Calculated properties

Crystal; Symmetry; System; Theory; Remark; Residual resistivity ρ_↑ of the spin channel parallel to the initial magnetic moments [μΩ cm]; Spin-down residual resistivity (spin antiparallel to the initial moments) [μΩ cm]
CoSi (cobalt monosilicide); P2_13; random distribution of interstitial carbon, 12.0 defects per 100 lattice sites, initialized ferromagnetically, no phonons, orientationally averaged; r²SCAN + Kubo-Greenwood on PBEsol geometries; "not checked against measurements; unreliable and perhaps mostly an artifact, as the method gives even the perfect crystal a sizable resistivity; the host has few or slow carriers, so it may be off severalfold; the interstitials may not be on their most stable site; another site could change it twofold or more; the lattice partly rebuilt itself on relaxing; a cell changed shape, which a film might not allow; not fully relaxed; this functional tends to overestimate metals' moments"; 690; 830
RuAl (ruthenium aluminide); Pm-3m; disorder due to antisite defects, long-range order 0.75, with 1 for full order and 0 for random, initialized ferromagnetically, frozen ions, averaged over crystal directions; r²SCAN + Kubo-Greenwood on PBEsol geometries; "not checked against measurements; some moments ended antiparallel, which may not be the lowest order; this functional tends to overestimate metals' moments"; 350; 340